According to PBEsol, Cd2MgSTe2 (P3m1) has a calculated E_gap of 0.4 eV.

According to HSE06, Pd2CuSn4 (R-3m) ((10-10) in-plane biaxial strain of -1.6%) has a calculated E_gap of 0.0 eV.

At the HSE06 level, Al3BP3As (Pmm2) ((001) in-plane biaxial strain of +1.5%) shows a calculated E_gap of 1.5 eV.

At the HISS+SOC level, TaVN2 (Pmm2) shows a calculated E_gap of 0.0 eV.

At the HSE12+SOC level, Li2SiSe3 (Imm2) shows a calculated E_gap of 2.1 eV.

At the rev-vdW-DF2 level, MoPt2 (I4/mmm) (on the lattice of TaPt2) shows a calculated E_gap of 0.0 eV.

At the AM05 level, CuAgGe4P6 (Cm) shows a calculated E_gap of 0.0 eV.

Experiment gives Cu2CdSiS4 (Pmn21) a band gap of 2.45 eV (orthorhombic). At the HSE06 level, Cu2CdSiS4 (Pmn21) shows a calculated E_gap of 2.3 eV.

According to mBJ, ordered Cd0.6Mg0.4S (I-4m2) has a calculated E_gap of 3.3 eV.

At the HSE06 level, Ca3Be2Cu2As4 (P-3m1) (remark: doubtful) shows a calculated E_gap of 0.4 eV.

According to vdW-DF3-opt1, Zn3Al (P-1) has a calculated E_gap of 0.0 eV.

According to vdW-DF3-opt1, Ga3AlBSb5 (R3m) has a calculated E_gap of 0.0 eV.

According to OFR2, SnPtS4 (P-3m1) has a calculated E_gap of 0.9 eV.

At the optB88-vdW level, Ba2CaZn3O3S3 (R3) (biaxially strained by -4.5% in the (0001) plane, cell otherwise fixed) shows a calculated E_gap of 2.9 eV.

At the M06-SX level, BaZnO2 (Cmcm) (biaxially strained by -1.5% in the (001) plane, cell otherwise fixed) shows a calculated E_gap of 4.4 eV.

At the B3PW91 level, AgSbTe (C2/c) shows a calculated E_gap of 1.1 eV.

According to HSE06, MoGaB4 (Immm) has a calculated E_gap of 0.0 eV.

According to HSE12+SOC, CaAg2Ga3 (P6/mmm) (using the CaPd2Ga3 cell parameters) has a calculated E_gap of 0.0 eV.

At the HSEsol level, SrCuIn3 (I4mm) shows a calculated E_gap of 0.0 eV.

According to AM05+U, LaCuO3 (R-3c) (-1.5% biaxial strain in the (10-10) plane, other dimensions held) has a calculated E_gap of 0.0 eV.

According to PBEsol+D3(BJ), In4N2PBi (P3m1) has a calculated E_gap of 0.0 eV.

According to evGW0@r²SCAN, AlSiCN (P3m1) has a calculated E_gap of 4.9 eV.

According to r2SCAN, Hg4Se2STe (Amm2) has a calculated E_gap of 0.0 eV.

At the SCAN+rVV10 level, HfZrRu2Sb2 (P-4m2) shows a calculated E_gap of 0.0 eV.